trigonal ScAl3O6 [No. 164], -2% biaxial strain in the (0001) plane / DFT (PBEsol) / strain component in the direction normal to (0001): 1.453 %